Relaxed structures from a DFT study of Hf at the Σ3 (110) twist grain boundary in bcc Mo

They can include metastable forms and reference structures, such as a clean host or a free molecule. Learned potentials proposed many of the starting structures, and made any amorphous part.

A periodic cell (HfMo155), relaxed in r2SCAN with the first 24 atoms held:
156
Lattice="7.7178 5.4573 0 -7.7178 5.4573 0 -1.2939 -1.0299 29.1011" pbc="T T T"
Mo -3.859 4.106 0.008
Mo 3.859 4.106 0.008
Mo -3.859 6.834 0.008
Mo 3.859 6.834 0.008
Mo -1.278 2.285 0.075
Mo 1.276 3.164 0.08
Mo -1.278 5.014 0.075
Mo 6.44 5.014 0.075
Mo -6.442 5.892 0.08
Mo 1.276 5.893 0.08
Mo -1.278 7.742 0.075
Mo 1.276 8.621 0.08
Mo -3.873 1.317 26.81
Mo 1.288 2.204 26.816
Mo -3.873 4.046 26.81
Mo 3.845 4.046 26.81
Mo -6.43 4.932 26.816
Mo 1.288 4.933 26.816
Mo -3.873 6.774 26.81
Mo 1.288 7.661 26.816
Mo -1.293 0.379 26.88
Mo -1.293 3.108 26.88
Mo -1.293 5.836 26.88
Mo -1.293 8.565 26.88
Mo -0.002 1.371 2.284
Mo 2.573 2.286 2.268
Mo -2.576 3.19 2.27
Mo -0.003 4.1 2.283
Mo -5.145 5.014 2.269
Mo 2.573 5.015 2.27
Mo -2.576 5.919 2.268
Mo 5.142 5.919 2.27
Mo -0.003 6.829 2.284
Mo 2.572 7.744 2.269
Mo -2.576 8.648 2.269
Mo -0.002 9.557 2.283
Mo -1.293 2.295 4.496
Mo 1.283 3.199 4.495
Mo -3.864 4.111 4.489
Mo 3.854 4.11 4.489
Mo -1.292 5.023 4.497
Mo 6.426 5.023 4.495
Mo -6.435 5.928 4.494
Mo 1.283 5.927 4.494
Mo -3.863 6.839 4.489
Mo 3.855 6.839 4.491
Mo -1.292 7.752 4.495
Mo 1.283 8.655 4.495
Mo -0.007 1.391 6.721
Mo 2.568 2.3 6.723
Mo -2.581 3.21 6.722
Mo -0.007 4.121 6.72
Mo -5.148 5.028 6.723
Mo 2.568 5.029 6.724
Mo -2.583 5.939 6.719
Mo 5.134 5.939 6.718
Mo -0.007 6.848 6.722
Mo 2.569 7.757 6.723
Mo -2.582 8.669 6.72
Mo -0.008 9.578 6.721
Mo -1.3 2.314 8.945
Mo 6.422 5.043 8.95
Mo -6.441 5.945 8.945
Mo 1.278 5.945 8.949
Mo -3.868 6.859 8.95
Mo -1.296 7.769 8.945
Mo 1.278 8.673 8.947
Mo 1.277 3.215 8.95
Mo -3.871 4.129 8.953
Mo 3.85 4.13 8.951
Mo -1.295 5.042 8.951
Mo 3.848 6.857 8.956
Mo -0.011 1.409 11.168
Mo 2.567 2.328 11.163
Mo -2.586 3.225 11.18
Mo -0.01 4.14 11.166
Mo -5.154 5.043 11.162
Mo 2.559 5.047 11.18
Mo -2.581 5.955 11.161
Mo 5.128 5.951 11.176
Mo -0.006 6.874 11.167
Mo 2.558 7.775 11.179
Mo -2.584 8.683 11.169
Mo -0.015 9.589 11.157
Mo -6.496 5.976 13.31
Mo -1.306 2.363 13.375
Mo 1.265 3.22 13.387
Mo -3.866 4.12 13.421
Mo 3.846 4.11 13.437
Mo -1.279 5.086 13.361
Mo 6.417 5.075 13.368
Mo 1.27 5.953 13.392
Mo 3.847 6.84 13.433
Mo -3.842 6.851 13.393
Mo -1.279 7.809 13.368
Mo 1.274 8.703 13.394
Mo -0.086 1.315 15.686
Mo -2.596 2.165 15.744
Mo -0.025 4.033 15.687
Mo -2.551 4.874 15.738
Mo 5.118 4.903 15.739
Hf -5.175 5.736 15.7
Mo -0.027 6.753 15.682
Mo -2.608 7.631 15.732
Mo -0.038 9.476 15.684
Mo -5.159 2.967 15.757
Mo 2.563 3.102 15.758
Mo 2.562 5.776 15.761
Mo 1.265 2.179 17.939
Mo -1.306 8.541 17.946
Mo -1.307 0.357 17.953
Mo -1.302 3.082 17.966
Mo -3.876 3.99 17.956
Mo 3.841 3.995 17.959
Mo -6.472 4.893 17.987
Mo 1.258 4.916 17.959
Mo -1.301 5.812 17.951
Mo -3.858 6.73 17.992
Mo 3.848 6.708 17.971
Mo 1.262 7.628 17.955
Mo -0.019 1.28 20.175
Mo -2.585 2.187 20.176
Mo -5.156 3.084 20.176
Mo 2.552 3.094 20.176
Mo -0.017 4.002 20.167
Mo -2.582 4.908 20.183
Mo 5.136 4.91 20.177
Mo -5.162 5.82 20.177
Mo 2.556 5.817 20.173
Mo -0.02 6.736 20.168
Mo -2.588 7.641 20.165
Mo -0.016 9.461 20.16
Mo -1.297 0.371 22.403
Mo -3.87 1.284 22.403
Mo 1.271 2.19 22.401
Mo -1.298 3.1 22.411
Mo -3.871 4.013 22.401
Mo 3.848 4.012 22.396
Mo -6.446 4.918 22.401
Mo 1.269 4.918 22.403
Mo -1.301 5.83 22.401
Mo -3.871 6.742 22.4
Mo 1.269 7.647 22.399
Mo -1.298 8.558 22.414
Mo -0.012 1.293 24.623
Mo -2.58 2.196 24.62
Mo -5.157 3.112 24.611
Mo 2.561 3.111 24.611
Mo -7.73 4.022 24.621
Mo -0.013 4.023 24.62
Mo -2.581 4.926 24.622
Mo 5.136 4.926 24.625
Mo -5.157 5.84 24.608
Mo 2.561 5.84 24.608
Mo -0.011 6.751 24.626
Mo -2.58 7.654 24.62

A periodic cell (HfMo155), relaxed in r2SCAN with the first 24 atoms held:
156
Lattice="7.7178 5.4573 0 -7.7178 5.4573 0 -1.2939 -1.0299 29.1011" pbc="T T T"
Mo -3.859 4.106 0.008
Mo 3.859 4.106 0.008
Mo -3.859 6.834 0.008
Mo 3.859 6.834 0.008
Mo -1.278 2.285 0.075
Mo 1.276 3.164 0.08
Mo -1.278 5.014 0.075
Mo 6.44 5.014 0.075
Mo -6.442 5.892 0.08
Mo 1.276 5.893 0.08
Mo -1.278 7.742 0.075
Mo 1.276 8.621 0.08
Mo -3.873 1.317 26.81
Mo 1.288 2.204 26.816
Mo -3.873 4.046 26.81
Mo 3.845 4.046 26.81
Mo -6.43 4.932 26.816
Mo 1.288 4.933 26.816
Mo -3.873 6.774 26.81
Mo 1.288 7.661 26.816
Mo -1.293 0.379 26.88
Mo -1.293 3.108 26.88
Mo -1.293 5.836 26.88
Mo -1.293 8.565 26.88
Mo -0.002 1.37 2.285
Mo 2.572 2.285 2.268
Mo -2.577 3.189 2.271
Mo -0.002 4.099 2.282
Mo -5.146 5.014 2.271
Mo 2.572 5.013 2.271
Mo -2.577 5.918 2.269
Mo 5.142 5.918 2.268
Mo -0.003 6.827 2.285
Mo 2.572 7.743 2.269
Mo -2.577 8.646 2.272
Mo -0.003 9.555 2.282
Mo -1.293 2.292 4.495
Mo 1.283 3.196 4.496
Mo -3.863 4.108 4.488
Mo 3.854 4.109 4.485
Mo -1.293 5.021 4.498
Mo 6.425 5.021 4.497
Mo -6.436 5.923 4.49
Mo 1.282 5.924 4.493
Mo -3.864 6.837 4.491
Mo 3.853 6.836 4.491
Mo -1.293 7.75 4.495
Mo 1.283 8.654 4.495
Mo -0.008 1.39 6.726
Mo 2.567 2.297 6.717
Mo -2.584 3.207 6.721
Mo -0.009 4.117 6.723
Mo -5.149 5.027 6.726
Mo 2.565 5.024 6.728
Mo -2.582 5.936 6.72
Mo 5.133 5.935 6.718
Mo -0.009 6.846 6.722
Mo 2.567 7.754 6.72
Mo -2.585 8.664 6.723
Mo -0.008 9.575 6.72
Mo -1.302 2.303 8.945
Mo -3.871 4.119 8.947
Mo -1.298 5.035 8.945
Mo 6.419 5.037 8.949
Mo -6.438 5.945 8.946
Mo 1.279 5.947 8.94
Mo -1.294 7.77 8.945
Mo 1.277 8.669 8.946
Mo 1.274 3.214 8.958
Mo 3.844 4.12 8.953
Mo -3.87 6.852 8.961
Mo 3.847 6.853 8.954
Mo 0.005 4.123 11.133
Mo -2.608 5.962 11.141
Mo -0.014 1.402 11.167
Mo 2.557 2.313 11.182
Mo -2.588 3.218 11.188
Mo -5.163 5.04 11.175
Mo 2.562 5.043 11.178
Mo 5.122 5.939 11.169
Mo -0.014 6.864 11.169
Mo 2.561 7.773 11.161
Mo -2.593 8.684 11.174
Mo -0.008 9.602 11.154
Mo -1.287 2.299 13.37
Mo 1.258 3.216 13.394
Mo -3.936 4.084 13.443
Mo 3.837 4.101 13.448
Hf -1.309 5.119 13.429
Mo 6.43 5.082 13.369
Mo -6.454 5.943 13.386
Mo 1.312 5.972 13.387
Mo -3.894 6.835 13.446
Mo 3.839 6.821 13.444
Mo -1.291 7.89 13.373
Mo 1.269 8.682 13.382
Mo -0.008 1.292 15.692
Mo -2.589 2.177 15.739
Mo 0.021 4.009 15.735
Mo 5.132 4.903 15.737
Mo -0.002 6.74 15.707
Mo -2.583 7.61 15.734
Mo -0.009 9.476 15.696
Mo -5.165 3.046 15.755
Mo 2.581 3.058 15.763
Mo -2.633 4.882 15.817
Mo -5.161 5.793 15.761
Mo 2.58 5.78 15.768
Mo -1.296 0.357 17.948
Mo 1.275 7.638 17.948
Mo -1.297 8.544 17.948
Mo 1.277 2.18 17.959
Mo -1.289 3.076 17.964
Mo -3.865 3.995 17.957
Mo 3.857 3.988 17.959
Mo -6.446 4.913 17.952
Mo 1.28 4.908 17.966
Mo -1.292 5.819 17.966
Mo -3.87 6.73 17.969
Mo 3.853 6.722 17.959
Mo -0.009 1.274 20.17
Mo -2.579 2.191 20.171
Mo -5.158 3.09 20.176
Mo 2.564 3.092 20.177
Mo -0.008 4.004 20.171
Mo -2.579 4.917 20.177
Mo 5.14 4.917 20.174
Mo -5.153 5.818 20.172
Mo 2.565 5.82 20.17
Mo -0.011 6.733 20.168
Mo -2.577 7.647 20.175
Mo -0.01 9.463 20.165
Mo -1.294 0.374 22.405
Mo -3.865 1.286 22.402
Mo 1.276 2.189 22.401
Mo -1.294 3.102 22.407
Mo -3.865 4.016 22.402
Mo 3.853 4.016 22.401
Mo -6.444 4.92 22.403
Mo 1.275 4.92 22.402
Mo -1.292 5.833 22.407
Mo -3.865 6.743 22.402
Mo 1.277 7.649 22.398
Mo -1.293 8.56 22.406
Mo -0.009 1.296 24.621
Mo -2.578 2.197 24.621
Mo -5.155 3.112 24.609
Mo 2.564 3.113 24.61
Mo -7.727 4.023 24.62
Mo -0.009 4.024 24.621
Mo -2.579 4.925 24.622
Mo 5.14 4.926 24.621
Mo -5.154 5.841 24.61
Mo 2.564 5.842 24.608
Mo -0.01 6.752 24.622
Mo -2.578 7.655 24.621

A periodic cell (HfMo155), relaxed in r2SCAN with the first 24 atoms held:
156
Lattice="7.7178 5.4573 0 -7.7178 5.4573 0 -1.2939 -1.0299 29.1011" pbc="T T T"
Mo -3.859 4.106 0.008
Mo 3.859 4.106 0.008
Mo -3.859 6.834 0.008
Mo 3.859 6.834 0.008
Mo -1.278 2.285 0.075
Mo 1.276 3.164 0.08
Mo -1.278 5.014 0.075
Mo 6.44 5.014 0.075
Mo -6.442 5.892 0.08
Mo 1.276 5.893 0.08
Mo -1.278 7.742 0.075
Mo 1.276 8.621 0.08
Mo -3.873 1.317 26.81
Mo 1.288 2.204 26.816
Mo -3.873 4.046 26.81
Mo 3.845 4.046 26.81
Mo -6.43 4.932 26.816
Mo 1.288 4.933 26.816
Mo -3.873 6.774 26.81
Mo 1.288 7.661 26.816
Mo -1.293 0.379 26.88
Mo -1.293 3.108 26.88
Mo -1.293 5.836 26.88
Mo -1.293 8.565 26.88
Mo 0 1.363 2.284
Mo 2.574 2.277 2.269
Mo -2.574 3.181 2.271
Mo 0 4.091 2.283
Mo -5.143 5.006 2.271
Mo 2.574 5.006 2.271
Mo -2.574 5.91 2.269
Mo 5.143 5.909 2.269
Mo 0 6.819 2.284
Mo 2.575 7.735 2.269
Mo -2.574 8.638 2.271
Mo 0 9.549 2.283
Mo -1.289 2.277 4.493
Mo 1.287 3.182 4.496
Mo -3.859 4.094 4.489
Mo 3.858 4.093 4.489
Mo -1.289 5.006 4.497
Mo 6.43 5.007 4.496
Mo -6.431 5.91 4.494
Mo 1.288 5.911 4.492
Mo -3.86 6.822 4.492
Mo 3.858 6.822 4.492
Mo -1.289 7.734 4.495
Mo 1.287 8.638 4.496
Mo -0.001 1.368 6.725
Mo 2.575 2.274 6.723
Mo -2.577 3.187 6.725
Mo -0.002 4.095 6.717
Mo -5.144 5.002 6.723
Mo 2.573 5.002 6.727
Mo -2.578 5.915 6.722
Mo 5.141 5.915 6.72
Mo -0.003 6.822 6.725
Mo 2.574 7.731 6.722
Mo -2.577 8.645 6.721
Mo -0.002 9.552 6.719
Mo -1.289 2.282 8.949
Mo 6.428 5.009 8.948
Mo -6.436 5.907 8.942
Mo 1.283 5.91 8.948
Mo -3.862 6.825 8.948
Mo -1.288 7.742 8.943
Mo 1.284 8.64 8.947
Mo 1.286 3.183 8.957
Mo -3.866 4.091 8.951
Mo 3.86 4.1 8.951
Mo -1.292 5.009 8.957
Mo 3.856 6.824 8.954
Mo 2.552 2.289 11.146
Mo -2.559 5.902 11.145
Mo -0.008 1.369 11.164
Mo -2.579 3.178 11.179
Mo -0.003 4.098 11.169
Mo -5.151 5.007 11.179
Mo 2.573 5.014 11.18
Mo 5.146 5.919 11.172
Mo 0.001 6.828 11.164
Mo 2.565 7.73 11.172
Mo -2.575 8.642 11.181
Mo -0.004 9.555 11.151
Mo -1.275 2.301 13.381
Mo 1.274 3.183 13.385
Mo 3.854 4.143 13.447
Mo -1.278 5.022 13.381
Mo 6.444 5.041 13.38
Mo -6.49 5.881 13.379
Mo 1.271 5.902 13.386
Mo 3.856 6.81 13.447
Mo -1.234 7.779 13.377
Mo 1.268 8.62 13.384
Mo -3.86 4.017 13.451
Hf -3.863 6.805 13.468
Mo -0.013 1.317 15.692
Mo -0.006 4.041 15.692
Mo 5.133 4.945 15.748
Mo 0.004 6.764 15.692
Mo -0.003 9.499 15.692
Mo -2.582 2.206 15.754
Mo -5.143 3.095 15.755
Mo 2.572 3.107 15.767
Mo -2.584 4.932 15.758
Mo -5.16 5.82 15.788
Mo 2.572 5.833 15.761
Mo -2.563 7.682 15.787
Mo -6.437 4.941 17.945
Mo -1.291 8.571 17.944
Mo -1.288 0.385 17.953
Mo 1.275 2.217 17.958
Mo -1.289 3.113 17.955
Mo -3.859 4.02 17.966
Mo 3.852 4.03 17.968
Mo 1.279 4.941 17.955
Mo -1.285 5.836 17.957
Mo -3.862 6.753 17.972
Mo 3.855 6.753 17.963
Mo 1.278 7.669 17.953
Mo -0.006 1.297 20.165
Mo -2.574 2.211 20.175
Mo -5.152 3.116 20.171
Mo 2.566 3.116 20.175
Mo -0.006 4.028 20.17
Mo -2.575 4.939 20.175
Mo 5.144 4.939 20.171
Mo -5.151 5.844 20.173
Mo 2.566 5.845 20.175
Mo -0.007 6.759 20.165
Mo -2.575 7.669 20.174
Mo -0.006 9.485 20.173
Mo -1.292 0.39 22.409
Mo -3.863 1.302 22.4
Mo 1.278 2.205 22.401
Mo -1.291 3.117 22.406
Mo -3.864 4.031 22.401
Mo 3.855 4.031 22.401
Mo -6.441 4.934 22.399
Mo 1.277 4.935 22.4
Mo -1.292 5.847 22.408
Mo -3.863 6.76 22.4
Mo 1.278 7.662 22.402
Mo -1.291 8.575 22.405
Mo -0.008 1.302 24.62
Mo -2.577 2.206 24.621
Mo -5.153 3.121 24.608
Mo 2.565 3.121 24.609
Mo -7.726 4.031 24.621
Mo -0.008 4.031 24.621
Mo -2.576 4.934 24.62
Mo 5.141 4.934 24.619
Mo -5.153 5.849 24.61
Mo 2.565 5.849 24.61
Mo -0.008 6.76 24.62
Mo -2.577 7.663 24.622

A periodic cell (HfMo155), relaxed in r2SCAN with the first 24 atoms held:
156
Lattice="7.7178 5.4573 0 -7.7178 5.4573 0 -1.2939 -1.0299 29.1011" pbc="T T T"
Mo -3.859 4.106 0.008
Mo 3.859 4.106 0.008
Mo -3.859 6.834 0.008
Mo 3.859 6.834 0.008
Mo -1.278 2.285 0.075
Mo 1.276 3.164 0.08
Mo -1.278 5.014 0.075
Mo 6.44 5.014 0.075
Mo -6.442 5.892 0.08
Mo 1.276 5.893 0.08
Mo -1.278 7.742 0.075
Mo 1.276 8.621 0.08
Mo -3.873 1.317 26.81
Mo 1.288 2.204 26.816
Mo -3.873 4.046 26.81
Mo 3.845 4.046 26.81
Mo -6.43 4.932 26.816
Mo 1.288 4.933 26.816
Mo -3.873 6.774 26.81
Mo 1.288 7.661 26.816
Mo -1.293 0.379 26.88
Mo -1.293 3.108 26.88
Mo -1.293 5.836 26.88
Mo -1.293 8.565 26.88
Mo 0 1.363 2.284
Mo 2.575 2.278 2.269
Mo -2.573 3.181 2.27
Mo 0 4.092 2.282
Mo -5.143 5.006 2.27
Mo 2.575 5.006 2.27
Mo -2.574 5.91 2.269
Mo 5.144 5.91 2.269
Mo 0 6.82 2.283
Mo 2.575 7.735 2.27
Mo -2.574 8.639 2.27
Mo 0 9.548 2.282
Mo -1.288 2.278 4.495
Mo 1.288 3.181 4.496
Mo -3.859 4.094 4.49
Mo 3.859 4.094 4.49
Mo -1.288 5.007 4.497
Mo 6.43 5.006 4.497
Mo -6.43 5.91 4.494
Mo 1.287 5.91 4.494
Mo -3.859 6.822 4.49
Mo 3.859 6.823 4.491
Mo -1.288 7.736 4.495
Mo 1.288 8.639 4.496
Mo -0.001 1.367 6.723
Mo 2.574 2.275 6.722
Mo -2.577 3.186 6.723
Mo -0.001 4.096 6.721
Mo -5.143 5.004 6.724
Mo 2.575 5.004 6.723
Mo -2.576 5.916 6.718
Mo 5.142 5.915 6.72
Mo -0.001 6.824 6.723
Mo 2.574 7.731 6.72
Mo -2.577 8.643 6.722
Mo -0.001 9.552 6.721
Mo -1.288 2.28 8.948
Mo 1.286 3.185 8.947
Mo -3.86 4.096 8.948
Mo 6.428 5.008 8.948
Mo -6.432 5.913 8.948
Mo 1.286 5.914 8.947
Mo -1.289 7.736 8.947
Mo 3.857 4.096 8.951
Mo -1.29 5.007 8.951
Mo -3.862 6.823 8.956
Mo 3.858 6.827 8.957
Mo 1.287 8.643 8.951
Mo -0.002 1.371 11.155
Mo 2.576 2.286 11.171
Mo -2.575 3.184 11.182
Mo 0.002 4.103 11.159
Mo -5.149 5.01 11.184
Mo 2.572 5.01 11.173
Mo -2.577 5.913 11.174
Mo 5.137 5.908 11.169
Mo -0.002 6.828 11.162
Mo 2.573 7.738 11.174
Mo -2.577 8.641 11.172
Mo -0.006 9.552 11.158
Mo -1.297 2.31 13.342
Mo -6.42 5.892 13.342
Mo 1.276 3.185 13.369
Mo -3.859 4.081 13.436
Mo 3.856 4.082 13.436
Mo -1.28 5.033 13.374
Mo 6.436 5.02 13.363
Mo 1.279 5.91 13.373
Mo -3.852 6.816 13.437
Mo 3.849 6.806 13.437
Mo -1.282 7.752 13.368
Mo 1.277 8.628 13.379
Hf -0.007 1.316 15.66
Mo -2.635 2.234 15.748
Mo -5.137 3.084 15.75
Mo 2.574 3.103 15.749
Mo -0.005 4.105 15.679
Mo 5.133 4.929 15.742
Mo -2.593 4.95 15.744
Mo 2.577 5.824 15.748
Mo -0.006 6.769 15.682
Mo -2.589 7.669 15.741
Mo -0.007 9.436 15.684
Mo -5.095 5.803 15.753
Mo -1.295 3.114 17.95
Mo -6.437 4.937 17.947
Mo 1.276 4.945 17.949
Mo -1.287 8.563 17.949
Mo -1.31 0.375 17.982
Mo 1.297 2.22 17.982
Mo -3.864 4.023 17.975
Mo 3.855 4.023 17.956
Mo -1.296 5.849 17.956
Mo -3.86 6.751 17.962
Mo 3.85 6.751 17.962
Mo 1.284 7.66 17.956
Mo -0.007 1.298 20.173
Mo -2.579 2.216 20.181
Mo -5.153 3.113 20.174
Mo 2.564 3.113 20.165
Mo -0.011 4.032 20.17
Mo -2.576 4.939 20.175
Mo 5.143 4.939 20.166
Mo -5.15 5.836 20.179
Mo 2.567 5.839 20.174
Mo -0.007 6.755 20.168
Mo -2.578 7.671 20.175
Mo -0.003 9.479 20.17
Mo -1.291 0.389 22.406
Mo -3.863 1.3 22.398
Mo 1.276 2.204 22.4
Mo -1.292 3.118 22.407
Mo -3.864 4.03 22.405
Mo 3.854 4.03 22.407
Mo -6.44 4.932 22.401
Mo 1.277 4.932 22.397
Mo -1.292 5.847 22.408
Mo -3.865 6.76 22.398
Mo 1.277 7.662 22.402
Mo -1.292 8.576 22.403
Mo -0.008 1.302 24.62
Mo -2.577 2.205 24.622
Mo -5.153 3.12 24.609
Mo 2.565 3.12 24.609
Mo -7.726 4.031 24.622
Mo -0.008 4.031 24.622
Mo -2.577 4.935 24.62
Mo 5.141 4.934 24.62
Mo -5.153 5.85 24.611
Mo 2.564 5.85 24.613
Mo -0.009 6.76 24.619
Mo -2.576 7.661 24.624

A periodic cell (HfMo155), relaxed in r2SCAN with the first 24 atoms held:
156
Lattice="7.7178 5.4573 0 -7.7178 5.4573 0 -1.2939 -1.0299 29.1011" pbc="T T T"
Mo -3.859 4.106 0.008
Mo 3.859 4.106 0.008
Mo -3.859 6.834 0.008
Mo 3.859 6.834 0.008
Mo -1.278 2.285 0.075
Mo 1.276 3.164 0.08
Mo -1.278 5.014 0.075
Mo 6.44 5.014 0.075
Mo -6.442 5.892 0.08
Mo 1.276 5.893 0.08
Mo -1.278 7.742 0.075
Mo 1.276 8.621 0.08
Mo -3.873 1.317 26.81
Mo 1.288 2.204 26.816
Mo -3.873 4.046 26.81
Mo 3.845 4.046 26.81
Mo -6.43 4.932 26.816
Mo 1.288 4.933 26.816
Mo -3.873 6.774 26.81
Mo 1.288 7.661 26.816
Mo -1.293 0.379 26.88
Mo -1.293 3.108 26.88
Mo -1.293 5.836 26.88
Mo -1.293 8.565 26.88
Mo 0.003 1.355 2.282
Mo 2.578 2.269 2.271
Mo -2.57 3.173 2.268
Mo 0.002 4.083 2.285
Mo -5.14 4.997 2.269
Mo 2.577 4.998 2.269
Mo -2.571 5.901 2.271
Mo 5.147 5.902 2.27
Mo 0.003 6.812 2.281
Mo 2.578 7.726 2.272
Mo -2.571 8.63 2.269
Mo 0.003 9.541 2.285
Mo -1.283 2.262 4.497
Mo 1.292 3.166 4.494
Mo -3.854 4.079 4.491
Mo 3.864 4.08 4.491
Mo -1.283 4.992 4.492
Mo 6.435 4.991 4.494
Mo -6.425 5.895 4.497
Mo 1.292 5.894 4.496
Mo -3.855 6.808 4.488
Mo 3.863 6.807 4.485
Mo -1.283 7.719 4.496
Mo 1.292 8.623 4.494
Mo 0.007 1.343 6.722
Mo 2.582 2.253 6.723
Mo -2.569 3.163 6.716
Mo 0.006 4.07 6.726
Mo -5.138 4.981 6.722
Mo 2.583 4.982 6.72
Mo -2.571 5.89 6.724
Mo 5.151 5.893 6.727
Mo 0.006 6.799 6.72
Mo 2.583 7.71 6.724
Mo -2.57 8.62 6.718
Mo 0.006 9.529 6.722
Mo 1.298 3.159 8.944
Mo -1.284 4.974 8.947
Mo 6.434 4.973 8.94
Mo -6.423 5.883 8.944
Mo 1.295 5.882 8.947
Mo -3.85 6.799 8.947
Mo -1.28 7.708 8.947
Mo 1.291 8.606 8.944
Mo -1.279 2.248 8.958
Mo -3.852 4.067 8.961
Mo 3.867 4.066 8.954
Mo 3.87 6.798 8.954
Mo -0.008 1.343 11.134
Mo -5.115 4.958 11.143
Mo 2.585 2.246 11.186
Mo -2.563 3.148 11.181
Mo 0.009 4.065 11.165
Mo 2.592 4.981 11.169
Mo -2.561 5.877 11.175
Mo 5.151 5.875 11.179
Mo 0.003 6.778 11.151
Mo 2.587 7.693 11.174
Mo -2.566 8.603 11.162
Mo 0.01 9.516 11.169
Mo -1.26 2.253 13.387
Mo 1.285 3.179 13.371
Mo 3.876 4.071 13.448
Mo -1.266 4.983 13.378
Mo 6.404 4.957 13.382
Hf -6.41 5.824 13.427
Mo 1.283 5.853 13.369
Mo -3.782 6.809 13.448
Mo -1.271 7.701 13.375
Mo 1.284 8.507 13.367
Mo -3.831 4.054 13.453
Mo 3.873 6.79 13.454
Mo -0.038 1.341 15.734
Mo 2.576 3.127 15.743
Mo -5.145 3.161 15.742
Mo -0.004 4.059 15.687
Mo 2.573 5.867 15.745
Mo 0 6.787 15.689
Mo -0.005 9.523 15.694
Mo -2.596 2.25 15.759
Mo -2.568 4.976 15.756
Mo 5.124 4.983 15.766
Mo -5.09 5.885 15.833
Mo -2.564 7.721 15.753
Mo 1.285 4.967 17.947
Mo 1.284 7.696 17.947
Mo -1.286 8.6 17.948
Mo -1.291 0.414 17.965
Mo 1.278 2.249 17.965
Mo -1.289 3.144 17.958
Mo -3.855 4.046 17.971
Mo 3.856 4.055 17.961
Mo -6.439 4.964 17.966
Mo -1.283 5.869 17.952
Mo -3.859 6.783 17.961
Mo 3.851 6.789 17.96
Mo -0.007 1.322 20.171
Mo -2.574 2.232 20.178
Mo -5.151 3.135 20.175
Mo 2.569 3.134 20.171
Mo -0.005 4.052 20.17
Mo -2.574 4.964 20.173
Mo 5.142 4.962 20.171
Mo -5.149 5.865 20.177
Mo 2.567 5.865 20.172
Mo -0.004 6.777 20.165
Mo -2.569 7.693 20.177
Mo -0.003 9.507 20.167
Mo -1.29 0.403 22.409
Mo -3.863 1.317 22.401
Mo 1.279 2.22 22.4
Mo -1.291 3.134 22.408
Mo -3.862 4.046 22.402
Mo 3.855 4.047 22.402
Mo -6.441 4.948 22.4
Mo 1.28 4.949 22.399
Mo -1.289 5.86 22.41
Mo -3.862 6.773 22.402
Mo 1.278 7.677 22.4
Mo -1.292 8.588 22.405
Mo -0.008 1.31 24.62
Mo -2.577 2.213 24.621
Mo -5.152 3.128 24.61
Mo 2.566 3.129 24.609
Mo -7.724 4.039 24.621
Mo -0.007 4.038 24.621
Mo -2.576 4.942 24.622
Mo 5.142 4.941 24.619
Mo -5.151 5.858 24.61
Mo 2.565 5.857 24.61
Mo -0.008 6.767 24.619
Mo -2.576 7.671 24.62
